Crystal	Space group	System	Theory	Remark	Density of states within about 0.2 eV of the Fermi energy [states/eV per atom]
Li3Ag2	P4/mmm	(110) surface, 8.9 Å film	DFT (PBEsol)	doubtful	0.330